Calculated properties

DFT (r2SCAN) gives orthorhombic In7Pb5 (space group Pmm2) (+1.5% isotropic strain within the (001) plane) a DOS within ~0.4 eV of EF of 0.462 states/eV per atom and an average in-plane stress (σxx + σyy)/2 (tensile > 0) of 0.596 GPa.